Computed values

Cd5Zn19O24 [Pmm2] / HSE06 / net magnetic moment μ: 0.0 μB per atom
Be3SiAs2Se2 [P-4m2] / r2SCAN / net magnetic moment μ: 0.0 μB per atom
ZnMn2N3 [Immm] / r2SCAN / net magnetic moment μ: 0.0 μB per atom
YMgB4 [Cmmm] / r2SCAN / net magnetic moment μ: 0.0 μB per atom
Cu5ZnPt2O8 [Immm] / r²SCANh (remark: the magnetic order is undecided) / net magnetic moment μ: 0.1 μB per atom
grossite (CaAl4O7) / r2SCAN / net magnetic moment μ: 0.0 μB per atom
Sc2AsS [P4/mmm] / r2SCAN / net magnetic moment μ: 0.0 μB per atom
ScGe3 [Pm-3m] / r2SCAN / net magnetic moment μ: 0.0 μB per atom
RaMnO3 [P6_3/mmc] / HSE06 / net magnetic moment μ: 0.0 μB per atom
Zr3Ti2Rh3 [P6_3/mcm] / r2SCAN (remark: the magnetic order is undecided) / net magnetic moment μ: 0.1 μB per atom
HgO [P41] / r²SCAN+D4 / net magnetic moment μ: 0.0 μB per atom
CoTi4N3 [P6_3/mmc] / r2SCAN (remark: the magnetic order is undecided) / net magnetic moment μ: 0.0 μB per atom
Sc3S4 [R-3m] / r2SCAN / net magnetic moment μ: 0.0 μB per atom
NiZn2 [Cmcm] / r2SCAN / net magnetic moment μ: 0.0 μB per atom
Sc2MoTc3 [P6_3/mmc] / r2SCAN / net magnetic moment μ: 0.0 μB per atom
BaMg2WN4 [I-42m] / r2SCAN / net magnetic moment μ: 0.0 μB per atom